DFT results

compound; case; method; remark; result
oxygen vacancy with incorporated hydrogen near the interface between amorphous Al2O3 and the amorphous SiO2 beneath it; d_int = 1.2 Å (in a-Al2O3, from interface #1); r²SCAN; "one site in one model; the glass itself may hold the carrier; the same calculation in HSE06 missed its lab check"; transition level above valence band of amorphous Al2O3 (+1/-1) 3.48 eV
amorphous In-Zn mixed oxide with a molar In-to-Zn ratio of 1:5; O atom (bonded to 1 In and 3 Zn at 1.92 to 2.10 Å), defect-free, melt-quenched sample 2; r²SCAN; "such values missed their lab check; a learned potential made the glass"; "quadrupole coupling C_Q of ¹⁷O -1.55 MHz; field-gradient asymmetry η 0.28"
V_O defect in amorphous InGaZnO4 with a low density of 5.53 g/cm³; number of atoms: 168, sample index: 5; r²SCAN; "a learned potential made the glass; not checked against measurements; corrected for the glass's own relaxation"; long-range migration barrier from the deepest site (charge +2) 1.35 eV
*CH3CH + *O → *CH2CH + *OH on Ir(211); -; r²SCAN+rVV10//rev-vdW-DF2; not checked against measurements; reaction energy (each species adsorbed separately) -0.39 eV